Computed values

* MgP2 (Cmce, No. 64): TM theoretical Eg 0.90 eV
* brownmillerite-type Sr2In2O5: LDA theoretical Eg 1.00 eV
* Co2IrNi3Ga2 (P-4m2, No. 115), ε_biax = +0.75% in the (001) plane: r²SCAN+rVV10 theoretical Eg 0.00 eV
* Ni3Ag2IrCu9 (Cm): HSE06 theoretical Eg 0.00 eV
* MoIr2 (P6/mmm, No. 191): WC theoretical Eg 0.00 eV
* SmMn2Sn2 (I4/mmm, No. 139), in the unit cell of SmMn2Ge2: HSE06 theoretical Eg 0.00 eV
* BaCa3Sn2Sb4 (C2, No. 5), under 1 GPa pressure: HSE06 theoretical Eg 0.00 eV
* Cu2NiSnO4 (P2/m), spins up-up-down-down: PBEsol theoretical Eg 0.21 eV